{"formula": "Cl + Se system (two neutral atoms in free space)", "case": "lowest state found, repulsive part of V(R), classical collision of moving Se with stationary Cl, lab-frame projectile energy", "xc": "scalar-relativistic r²SCAN", "remark": "not checked against measurements", "nuclear stopping cross-section Sn(E) at E = 323 eV [eV Å²]": 522, "nuclear stopping cross-section Sn(E) at E = 968 eV [eV Å²]": 917, "nuclear stopping cross-section Sn(E) at E = 3228 eV [eV Å²]": 1490, "nuclear stopping cross-section Sn(E) at E = 9683 eV [eV Å²]": 2150}
{"formula": "Zr + I system (two neutral atoms in free space)", "case": "most stable electronic state found, E = 0 for the dissociated atoms", "xc": "scalar-relativistic MP2", "remark": "not checked against measurements", "interatomic potential at 0.35 Å [eV]": 8315.8, "interatomic potential at 0.4 Å [eV]": 5703.7, "interatomic potential at 0.45 Å [eV]": 4088.6, "interatomic potential at 0.5 Å [eV]": 3042.4, "interatomic potential at 0.6 Å [eV]": 1762.0, "interatomic potential at 0.7 Å [eV]": 1033.8}
{"formula": "amorphous InGaZnO4 cooled from the melt at 270 K/ps", "case": "O atom (neighbours Zn at 1.92 Å (which has 4 O), Zn at 2.03 Å (4 O), In at 2.09 Å (6 O), In at 2.28 Å (6 O); 1.77 Å from the defect) at an O vacancy (charge +2; the missing O was bonded to 1 In, 1 Ga and 2 Zn; nearest metals Zn at 1.6 Å, In at 2.3 Å, Zn at 2.3 Å, Ga at 2.7 Å and In at 3.4 Å)", "xc": "r²SCAN ΔSCF", "remark": "not checked against measurements; a learned potential made the glass; without the cell's charged background, about 0.2 eV higher per unit of positive charge", "O 1s core-level binding energy shift relative to the O average in the defect-free film [eV]": 0.34}
{"formula": "gaseous SOI2", "case": "name: diiodooxosulfur", "xc": "r²SCAN-D4//ωB97X-D3(BJ)", "remark": "not checked against measurements", "ionisation energy (vertical) [eV]": 9.40, "ionization energy (adiabatic, cation rearranged) [eV]": 9.14, "E(neutral) − E(anion) with both at the neutral equilibrium geometry [eV]": 1.69, "AEA [eV]": 2.99}
{"formula": "amorphous In-Ga oxide (In:Ga = 1:1)", "case": "O atom (bonded to 3 In and 1 Ga; 2.89 Å from the defect) at an O vacancy holding one H (charge +1; as H on metal; the missing O was bonded to 4 In; nearest metals In at 2.2 Å, In at 2.3 Å, In at 2.4 Å, In at 2.5 Å and In at 3.7 Å)", "xc": "LAK on r²SCAN geometries", "remark": "such values missed their lab check; a learned potential made the glass", "¹⁷O quadrupole coupling constant (C_Q) [MHz]": 2.52}
{"formula": "fourth intermediate in the aqueous cleavage of the Si-N bond of Si(NH2)2(OH)-NHSiH3 (a cluster model of silicon nitride) by H2F3⁻", "case": "3 further explicit waters, etchant at 1 mol/L, associative path; at this point: adduct", "xc": "ωB97M-V/SMD//B3LYP-D4", "bond order (Wiberg) of the Si–N linkage to the departing fragment": 0.45, "IAO charge on the central Si atom [e]": 1.85, "IAO charge q(N) of the leaving atom [e]": -0.97}
{"formula": "WN", "sg": "Pm-3m", "case": "F migration by the interstitial mechanism, at rest F takes a site of N and pushes that atom out, at the highest saddle for diffusion in three dimensions, F next to 3 W and 3 N", "xc": "DFT-r2SCAN", "minimum F-W distance [Å]": 1.95, "minimum F-N distance [Å]": 2.15, "d(F–nearest ideal W site) [Å]": 1.68, "site-to-site distance d for the F jump [Å]": 2.61}
{"formula": "α-quartz silica", "case": "point defect Y_Si, charge 0, spin 1/2, about C1 symmetry, nucleus: Si with 4 O at 1.60 to 1.67 Å, 1.67 Å from the atom with the most spin", "xc": "DD-PBE0 on HSE06 geometries", "remark": "the isotropic part lacks core polarization", "²⁹Si isotropic hyperfine coupling constant [MHz]": 40.8, "axial component b of the ²⁹Si hyperfine tensor (A∥ = a + 2b) [MHz]": -0.75}